Calculations on a 4-atom Zn cluster on a free monolayer of MoS2, with one top S in 16 missing (lowest form found, unreacted with the surface) with r2SCAN+rVV10 (remark: this method missed its lab check) yield an E/atom above the bulk metal of 0.73 eV and an energy released per atom on forming the adsorbed cluster from free gas-phase atoms (positive if exothermic) of 0.95 eV.
With RPBE, we obtain for a 3-atom Al cluster on bare C54 TiSi<sub>2</sub>, (001) face (putative global minimum, unreacted with the surface) (remark: the same calculation in r2SCAN+rVV10 missed its lab check; the thin slab distorts; the surface is metastable, as it has a lower form) an E/atom above the bulk metal of 0.03 eV and an energy released per atom on forming the adsorbed cluster from free gas-phase atoms (positive if exothermic) of 3.13 eV.
With rev-vdW-DF2, we obtain for Nb_2 cluster on the clean GaN(10-10) surface (putative global minimum, unreacted with the surface) (remark: the same calculation in r2SCAN+rVV10 missed its lab check; rests on an intact structure that is metastable against reacting with the surface) an E/atom above the bulk metal of 1.89 eV.
With rev-vdW-DF2, we obtain for a 5-atom Re cluster on bare monoclinic HfO2(-111) (lowest form found, unreacted with the surface) (remark: the same calculation in r2SCAN+rVV10 missed its lab check) an E/atom above the bulk metal of 2.73 eV and an energy released per atom on forming the adsorbed cluster from free gas-phase atoms (positive if exothermic) of 5.35 eV.